DFT results

At the ωB97M-V/SMD//B3LYP-D4 with no outer waters level, Zr(C4H3O6)(OH)2(H2O)2⁻ (aq) (distorted pentagonal bipyramidal, singlet, ligand bound by 1 alcohol O, 1 alcohol OH and 1 carboxyl O, protonated at coordinated alcohol O; ligand, in any protonation state: L-tartrate) shows a partial charge on Zr from IAO population analysis of 1.71 e, an IAO-based charge of coordinated L-(+)-tartrate of -2.02 e, an average net charge per water ligand from IAO population analysis of 0.14 e, an IAO group charge averaged over the hydroxide ligands of -0.48 e and a net atomic charge of the most positive H from IAO population analysis of 0.438 e.